Simulation summary

1. triclinic Hf₂MoO₆ (P1̄): r2SCAN+U average phonon frequency of the Hf atoms 165 cm^-1, average phonon frequency of the Mo atoms 242 cm^-1, average phonon frequency of the O atoms 467 cm^-1
2. tetragonal AgPPd₅ (P4/mmm): DFT (r2SCAN) average phonon frequency of the Pd atoms 135 cm^-1, average phonon frequency of the Ag atoms 133 cm^-1, average phonon frequency of the P atoms 269 cm^-1
3. trigonal Ba₃HfO₉Rh₂ (P3̄m1): DFT (r2SCAN) average phonon frequency of the Ba atoms 111 cm^-1, average phonon frequency of the Rh atoms 244 cm^-1, average phonon frequency of the Hf atoms 156 cm^-1, average phonon frequency of the O atoms 363 cm^-1
4. Ca5Al6O14 (Cmc21): DFT (r2SCAN) average phonon frequency of the Ca atoms 220 cm^-1, average phonon frequency of the Al atoms 483 cm^-1, average phonon frequency of the O atoms 463 cm^-1
5. monoclinic Cu₂O₁₄Sr₉Zn₄ (C2/m): DFT (r2SCAN) average phonon frequency of the Sr atoms 142 cm^-1, average phonon frequency of the Cu atoms 182 cm^-1, average phonon frequency of the Zn atoms 193 cm^-1, average phonon frequency of the O atoms 362 cm^-1
6. monoclinic Ag₂CdS₂Se₂Si (C2): DFT (r2SCAN) average phonon frequency of the Ag atoms 69 cm^-1, average phonon frequency of the Cd atoms 91 cm^-1, average phonon frequency of the Si atoms 364 cm^-1, average phonon frequency of the Se atoms 149 cm^-1, average phonon frequency of the S atoms 258 cm^-1
7. triclinic C₁₀H₁₄B₂Cl₄MnN₂O₄ (P1̄): r2SCAN+rVV10 average phonon frequency of the N atoms 798 cm^-1, average phonon frequency of the H atoms 1683 cm^-1, average phonon frequency of the Mn atoms 143 cm^-1, average phonon frequency of the B atoms 885 cm^-1, average phonon frequency of the C atoms 856 cm^-1, average phonon frequency of the O atoms 477 cm^-1
8. Sr10FeRu4O20 (I4/m): r2SCAN+U average phonon frequency of the Sr atoms 134 cm^-1, average phonon frequency of the Fe atoms 257 cm^-1, average phonon frequency of the Ru atoms 262 cm^-1, average phonon frequency of the O atoms 366 cm^-1